First-principles data

LDA gives TaNbPt (space group Fmmm) a theoretical VBM–CBM gap of 0.00 eV.
r2SCAN+D4 predicts that HgN3 (space group P21/c) (at 1 GPa) has a theoretical VBM–CBM gap of 2.59 eV.